BH* + * → B* + H* on W(110), with * a surface site; RPBE//rev-vdW-DF2 (remark: not checked against measurements); reaction energy (each species adsorbed separately) 0.05 eV
low-density a-InGaZnO4 model with ρ = 4.75 g·cm⁻³, O atom (neighbours Zn at 1.93 Å (which has 4 O), In at 2.02 Å (4 O), In at 2.19 Å (5 O); 3.36 Å from the defect) at an O vacancy (charge +1; the missing O was bonded to 2 In and 1 Ga; nearest metals Ga at 1.8 Å, In at 2.1 Å, Zn at 3.3 Å, In at 3.5 Å and In at 3.7 Å); HSE06 on r2SCAN geometries (remark: not checked against measurements; a learned potential made the glass; this form is never the stable one in HSE06); isotropic ¹⁷O hyperfine coupling -26.4 MHz; principal ¹⁷O hyperfine value (smallest in size) -13.9 MHz; principal ¹⁷O hyperfine value (middle in size) -14.2 MHz; principal ¹⁷O hyperfine value (largest in size) -51.1 MHz